clean Ge(111)-2x2, adatom model, reaction InCl3(g) → InCl2* + Cl* (dissociative adsorption; InCl2 goes to the Ge rest atom and Cl to the Ge adatom) at an adatom and the nearest rest atom (bare Ge and bare Ge), lateral cell area of 1.66 nm² by HSE06-D3(BJ)//r²SCAN+rVV10 (remark: not checked against measurements) -> adsorption energy before reaction (negative if bound) -2.30 eV, reaction energy (from the separated reactants to the product) -2.03 eV
amorphous InZnO_x (In/Zn = 2/1), In atom (bonded to 6 O at 2.09 to 2.55 Å), pristine, quenched model 7 by r2SCAN (remark: such values missed their lab check, which had only other elements; a learned potential made the glass; the sign means little, as η is near 1) -> quadrupole coupling C_Q of ¹¹⁵In -163 MHz, field-gradient asymmetry η 0.91
Pd2Si [P-62m], vacancy-mediated Mn diffusion, substituting for Pd, as a complex with a vacant Pd site by r2SCAN (remark: not checked against measurements) -> solute-vacancy binding energy (positive if they attract) 0.03 eV
zinc-blende GaAs [F-43m], Si on Ga's site next to a vacancy of Ga, charge 0, spin 1, about C1 symmetry, nucleus: As with 4 Ga at 2.45 to 2.48 Å, 4.02 Å from the atom with the most spin by DD-PBE0 on HSE06 geometries (remark: the ground state is unsure) -> quadrupole coupling eQVzz/h of ⁷⁵As 12.6 MHz, net spin on the atom (in its Voronoi cell) 0.045 electrons
low-density a-InGaZnO4 (ρ = 5.53 g/cm³), In atom (neighbours O at 2.07, 2.08, 2.09, 2.11 and 2.20 Å; nearest metal In at 2.98 Å; 2.6 Å from the defect) at interstitial H (charge +1; as a hydroxyl; nearest metals In at 2.5 Å, In at 2.6 Å, Ga at 2.9 Å, In at 3.2 Å and In at 3.5 Å) by r²SCAN ΔSCF (remark: not checked against measurements; a learned potential made the glass; without the cell's charged background, about 0.2 eV higher per unit of positive charge) -> core-level In 3d binding-energy shift (relative to its element's mean in the defect-free film) 0.49 eV
Cu_4 cluster on the clean distorted cubic TaN(100) surface, most stable structure located, not reacted with the substrate by RPBE (remark: the same calculation in r2SCAN+rVV10 missed its lab check; a soft, vacancy-free slab, unlike the real crystal) -> binding energy per atom against isolated adatoms (positive if bound) 0.46 eV
amorphous indium gallium zinc oxide with an atomic ratio of In:Ga:Zn = 2:1:3, O atom (bonded to 2 In, 1 Ga and 1 Zn; 3.08 Å from the defect) at an O vacancy holding one H (charge -1; as H on metal; the missing O was bonded to 2 In and 1 Ga; nearest metals In at 1.9 Å, Ga at 1.9 Å, In at 2.4 Å, Zn at 2.6 Å and Zn at 3.3 Å) by HSE06 on r²SCAN geometries (remark: such values missed their lab check; a learned potential made the glass; it may ionize in a larger cell; metals trap two of the electrons, and in HSE06 such forms are almost never as stable as charge +1) -> quadrupole coupling C_Q of ¹⁷O 3.76 MHz
S-site Pt in free-standing 1T-SnS2 single layer by HSE06 (remark: such sites, shapes and spins missed their lab check) -> net spin moment (charge 0) 0.0 μB, distance from the Pt atom to its nearest neighbour, Sn (charge 0) 2.60 Å, Bader charge of the Pt atom (charge 0) -0.65 e, net spin moment (charge -1) 1 μB, distance from the Pt atom to its nearest neighbour, S (charge -1) 2.42 Å, Bader charge of the Pt atom (charge -1) -0.44 e
sixfold-coordinated site on GaF3(01-12), reaction Ga(acac)2* + F* + Hacac(g) → Ga(acac)3* + HF(g) at a top Ga atom (originally bonded to 6 F), A = 2.01 nm² per surface cell by r²SCAN+rVV10 (remark: not checked against measurements; a state may be metastable) -> reaction energy of the ligand's uptake 1.23 eV
rhombohedral barium titanium oxide, substitutional K on the Ti site by r2SCAN -> distance from the K atom to its nearest neighbour, O (charge +1) 2.34 Å, displacement of the K atom from the lattice site (charge +1) 0.51 Å, distance from the K atom to its nearest neighbour, O (charge -1) 2.34 Å, displacement of the K atom from the lattice site (charge -1) 0.47 Å, distance from the K atom to its nearest neighbour, O (charge -3) 2.30 Å, displacement of the K atom from the lattice site (charge -3) 0.09 Å
amorphous GaZnO_x (Ga/Zn = 1/5), Ga atom (neighbours O at 1.84, 1.84 and 1.86 Å; H at 1.58 Å; nearest metal Zn at 2.84 Å; 1.58 Å from the defect) at an O vacancy holding two H (charge 0; as two H on metals; the missing O was bonded to 1 Ga and 3 Zn; nearest metals Zn at 1.6 Å, Ga at 2.0 Å, Zn at 2.2 Å, Zn at 2.3 Å and Ga at 3.3 Å) by LAK ΔSCF on r²SCAN geometries (remark: not checked against measurements; a learned potential made the glass) -> core-level Ga 2p binding-energy shift (relative to its element's mean in the defect-free film) 0.18 eV
CH3CH2I(ads) → C2H5(ads) + I(ads) on Mo(110) at a Cl precoverage of 8.9 nm⁻², lateral cell area: 1.12 nm² by harmonic transition-state theory on optB88-vdW//rev-vdW-DF2 (remark: the same calculation in rev-vdW-DF2 missed its lab check on clean surfaces' barriers; the barrier may be too high, as the path starts above the reactants' lowest state; the saddle is mainly another motion than the bond's breaking) -> log10 of the forward rate constant in s⁻¹ (200 °C) -4.9, log10 of the forward rate constant in s⁻¹ (300 °C) -1.9, log10 of the forward rate constant in s⁻¹ (400 °C) 0.2, log10 of the reaction probability per collision from the gas (300 °C, if the layer doesn't block it) -14.7
rutile SnO2, point defect Au_{Sn}, most favourable atomic arrangement for each defect charge by r2SCAN (remark: not checked against measurements) -> lowest principal value of the elastic dipole (positive if it expands the crystal) (charge +1, Fermi level at the valence band top) -6.7 eV, middle principal value of the elastic dipole (positive if it expands the crystal) (charge +1, Fermi level at the valence band top) -2.1 eV, highest principal value of the elastic dipole (positive if it expands the crystal) (charge +1, Fermi level at the valence band top) -2.1 eV
4H-SiC [P63mc], N on C's site next to a vacancy of C, on the hexagonal site of C and the quasi-cubic site of C, net spin 0 μB at charge +3 and 1 μB at charge +2, in a metastable form at charge +2 by HISS (remark: the pair isn't bound at some charges) -> mass-weighted displacement ΔQ between the charge states (+3/+2) 1.78 amu^½ Å, largest displacement of an atom between the charge states (+3/+2) 0.23 Å
decomposition of CH3OH* to CH2OH* + H* over Rh(211) in the presence of coadsorbed cyclopentadienyl (Cp) at 1.7 nm⁻², lateral cell area: 1.78 nm² by rev-vdW-DF2 (remark: this method missed its lab check on clean surfaces' barriers; the search may have missed a lower arrangement of the layer; the clean surface's cell may differ in width) -> energy of the transition state less that on the clean surface, both relative to the gas 0.17 eV
[Ag(C2H3O2)2]- in aqueous media, linear, singlet, ligand bound by 2 carboxyl O; ligand, in any protonation state: acetate by ωB97M-V/SMD//B3LYP-D4 with no outer waters -> intrinsic atomic orbital charge on Ag 0.66 e, mean intrinsic atomic orbital charge per acetate ligand -0.83 e
monoclinic ZrO2 [P21/c], Zn on Zr's site, charge -1, spin 1/2, about C1 symmetry, nucleus: O with 1 Zn at 2.00 Å and 2 Zr at 2.02 to 2.08 Å, 2.72 Å from the atom with the most spin by PBEsol on HSE06 geometries (remark: this charge is never the stable one) -> isotropic ¹⁷O hyperfine coupling a -9.04 MHz, axial ¹⁷O hyperfine coupling b (A∥ = a + 2b) -7.81 MHz, quadrupole coupling eQVzz/h of ¹⁷O -2.04 MHz, net spin on the atom (in its Voronoi cell) 0.049 electrons
clean MgO(100) surface, C atom (bonded to 3 H and Al; one of 2 alike) of intact adsorbed AlMe2(OiPr), at a coverage of 0.71/nm² by PBEsol ΔSCF on r²SCAN+rVV10 geometries (remark: not checked against measurements) -> core-level C 1s binding-energy shift (relative to C bonded to 3 H and Al in gaseous AlMe2(OiPr)) -1.64 eV
clean InP(110) surface, C atom (bonded to H and 2 O) of intact adsorbed HCOOH, at a coverage of 0.68/nm² by PBEsol ΔSCF on r²SCAN+rVV10 geometries (remark: not checked against measurements; less sure, as electrons probably drifted into a level that the hole pulls down) -> core-level C 1s binding-energy shift (relative to C bonded to H and 2 O in gaseous HCOOH) -2.35 eV
phosphorus-doped γ-InSe, R3m, with P substituting for 3.12% of the Se atoms (5.3×10²⁰ /cm³), bulk layered material, dopants in the neutral charge state, periodically repeated, on the site beside 3 In below the midplane of its layer (along z), pristine-host r2SCAN+rVV10 cell, 3m point symmetry, without SOC by TASK on r²SCAN+rVV10 geometries (remark: the same calculation in HSE06 missed its lab check; another form is close in energy, and other methods may prefer it) -> rise of the absorption edge 0.481 eV, optical effective mass of the holes 0.591 m_e, unscreened plasma energy 1.11 eV
Hf2Si2O5N2 (amorphous), reaction Hf-O + H2 → Hf-H + H-O of one molecule with one Hf-O bond, at one representative 2.17 Å Hf–O bond, attacked Hf coordinated by 6 O and 1 N, leaving O by 1 Si and 2 Hf at 98° and 121° to that bond by r²SCAN on r²SCAN+rVV10 geometries (remark: the same calculation in r2SCAN+rVV10 missed its lab check on reaction energies; a learned potential made the glass; other bonds change too; the search is unsure in glasses with a metal; the attacked bond doesn't fully break) -> reaction energy (from the free gas and the empty glass, negative if favourable) 1.87 eV
amorphous indium gallium zinc oxide with an atomic ratio of In:Ga:Zn = 2:3:1, O atom (bonded to 1 In and 2 Ga; 3.94 Å from the defect) at an O vacancy with one H 6.0 Å away (charge -1; as H on metal; the missing O was bonded to 1 In and 2 Ga; the metals nearest to the vacant site are In at 2.0 Å, Zn at 2.3 Å, Ga at 2.5 Å, Ga at 3.0 Å and In at 3.1 Å) by HSE06 on r²SCAN geometries (remark: such values missed their lab check; a learned potential made the glass; it may ionize in a larger cell; metals trap two of the electrons, and in HSE06 such forms are almost never as stable as charge +1) -> quadrupole coupling C_Q of ¹⁷O 5.80 MHz
bixbyite In2O3, point defect P_{O}, charge +2, spin 1/2, about C1 symmetry, nucleus: O with 4 In at 2.13 to 2.24 Å, 3.55 Å from the atom with the most spin by HSE06 (remark: this charge is never the stable one) -> isotropic ¹⁷O hyperfine coupling a -11.0 MHz, axial ¹⁷O hyperfine coupling b (A∥ = a + 2b) -5.06 MHz, quadrupole coupling eQVzz/h of ¹⁷O 1.63 MHz, field-gradient asymmetry η 0.41, net spin on the atom (in its Voronoi cell) 0.033 electrons, net s spin on the atom (in its PAW sphere) 0.002 electrons
sapphire (Al2O3), point defect As_{O}, q = +5, As displaced from the lattice site on relaxation, similar to a vacancy–interstitial complex by HSE06 (partly with r²SCAN force constants) + T-matrix (remark: not checked against measurements; the defect's scattering is probably a little low; a charged defect's resonance can depend on the cell's size; rough, as an atom is too loosely held to be harmonic) -> lowest resonant phonon-scattering frequency (sharp or broad, from the scattering phase shifts) 1.6 THz
CoAl [Pm-3m], one-dimensional strain normal to (111), laterally clamped by PBEsol -> true tensile stress (at 18% tensile strain) 32.1 GPa, true tensile stress (at 21% tensile strain) 33.1 GPa, true tensile stress (at 24% tensile strain) 33.6 GPa, true tensile stress (at 27% tensile strain) 33.7 GPa, true tensile stress (at 30% tensile strain) 33.7 GPa, true tensile stress (at 33% tensile strain) 33.4 GPa
wz-Al0.67Sc0.33N:Ca,Hf with 4.17% Ca and 4.17% Hf as percentages of all cation sites, stress-free, single Al28Sc16Hf2Ca2N48 special quasirandom structure, lowest-barrier path found without constraints for polarization reversal in 48 formula units by PBEsol (remark: not checked against measurements) -> switching barrier 27.7 meV per formula unit
the reaction Si2Cl6* → 2 SiCl3* on Co/Si-terminated CoSi(100) precovered with 20.5 Co per nm², 1.17 nm² cell by harmonic transition-state theory on rev-vdW-DF2 (remark: this method missed its lab check on clean surfaces' barriers; the path may rise further; only an estimate, as no saddle converged; may be too fast, as any rise to the separated fragments isn't counted; further bonds break past the saddle) -> log10 of the reaction probability per collision from the gas (300 °C) 0.0
ScF3(100) at its fivefold site, reaction Sc(NMe2)2* + F* + HNMe2(g) → Sc(NMe2)3* + HF(g) at a top Sc atom (originally bonded to 5 F), 1.62 nm² cell by HSE06-D3(BJ)//r²SCAN+rVV10 (remark: not checked against measurements; a state may be metastable; includes a rearrangement of the surface) -> reaction energy of the ligand's uptake 1.68 eV
gas-phase dissociative ionization of the CoCl2–tetrahydrofuran complex to the THF radical cation, neutral CoCl2 and 2 electrons, thf: tetrahydrofuran by ωB97M-V//ωB97X-D3(BJ) (remark: not checked against measurements) -> thermochemical threshold energy at 0 K 10.23 eV
amorphous indium gallium zinc oxide with an atomic ratio of In:Ga:Zn = 3:1:1, O atom (bonded to 1 In, 1 Ga and 1 Zn; 3.45 Å from the defect) at interstitial H (charge -1; as H on metal; nearest metals Zn at 1.6 Å, In at 2.0 Å, In at 2.7 Å, Ga at 3.1 Å and In at 3.4 Å) by r2SCAN (remark: such values missed their lab check; a learned potential made the glass; usually not the lowest form at this charge) -> quadrupole coupling C_Q of ¹⁷O 5.33 MHz, field-gradient asymmetry η 0.39
the first intermediate in the aqueous cleavage of the Si-O bond of Si(OH)3-OH by water, 6 further explicit waters, in pure water, associative path; at this point: adduct by B3LYP-D4/C-PCM -> Si-O distance (bond to the leaving group) 1.759 Å
reaction SiH3CH3* → CH3* + SiH3* on Ni-terminated δ-Ni2Si(100) (axes b < a < c) precovered with 2.9 PF3 per nm², lateral cell area: 1.05 nm² by harmonic transition-state theory on optB88-vdW//rev-vdW-DF2 (remark: the same calculation in rev-vdW-DF2 missed its lab check on clean surfaces' barriers; the barrier may be too high, as the path starts above the reactants' lowest state; the layer rearranges into a higher form than its reference, and a lower one may exist) -> log10 of the reaction probability per collision from the gas (300 °C, if the layer doesn't block it) -1.8